DFT results

According to DFT (r2SCAN), Th3Si2 (space group P4/mbm) has an elongation of the Wulff shape of 1, a Wulff shape flatness of 1.026, a surface area fraction of the dominant form on the equilibrium crystal shape of 32 %, a weighted surface energy of the Wulff shape of 1.37 J/m², an E_form (5 nm NP) of -0.409 eV/atom and a sphericity (Wulff construction) of 0.96.